Simulation summary

Calculations on rhombohedral Au6BaCs4 in R-3c with HSE06 yield a calculated band gap Eg of 1.6 eV. Calculations on the (201) face of orthorhombic BiZnNa in Pnma with r²SCAN+rVV10 yield a workfunction of 3.4 eV. With r²SCAN, we obtain for triclinic NbZnF6 in P-1 a D_calc of 4.14 g/cm^3, an E_hull (compound itself excluded from the hull) of 33 meV per atom and a cohesive energy of 4.63 eV atom⁻¹. Calculations on MgIn2Ga in P21/m with r²SCAN yield a formation energy from the elements of -0.1 eV atom⁻¹. With r²SCAN, we obtain for Mn3Ru3GaGe in P-6m2 a D_calc of 9.07 g/cm^3, a cohesive energy of 4.53 eV atom⁻¹ and a DOS at the Fermi level of 0.468 per eV per atom. Calculations on the (0001) face of rhombohedral RhGa3O6 in R3 with r²SCAN+rVV10 yield a surface energy per unit area of 1.4 J m⁻². With r²SCAN+rVV10, we obtain for Mn3CoP3 in P4/nmm a calculated band gap Eg of 0.0 eV. Calculations on Li15Mn4O(PO4)3P4 in P-42m with HSE06 yield a calculated Eg (direct) of 2.40 eV, a D_calc of 2.68 g/cm^3 and an E_hull (compound itself excluded from the hull) of 50 meV per atom.